r²SCAN+rVV10 predicts that a free-standing (100) slab of tetragonal (P42/nmc) ZrO<sub>2</sub> with 8 cation layers (5 adsorbed H<sub>2</sub>O per face per 37 Å² surface unit cell, indices based on a 3.6 × 3.6 × 5.2 Å unit cell) (remark: not checked against measurements) has an effective coordination number in cation layer 1 (counted from the surface, mean of both faces) of 6.2, an effective coordination number in cation layer 2 (counted from the surface, mean of both faces) of 6.9, an effective coordination number in cation layer 3 (counted from the surface, mean of both faces) of 6.7 and an effective coordination number in cation layer 4 (counted from the surface, mean of both faces) of 6.7.